Simulation summary

formula	system	theory	Bader atomic charge q(Cu) in the electronic ground state [e]	Bader charge on core-ionised Cu, counting the hole's positive charge [e]
clean Cu(111)	surface Cu atom (bonded to 9 Cu, and to S of the adsorbate; 0.1 Å above the adsorbate-free surface's top heavy atom) beside intact adsorbed thiophene, θ = 1.14 nm⁻²	r2SCAN on r2SCAN+rVV10 geometries	0.06	0.55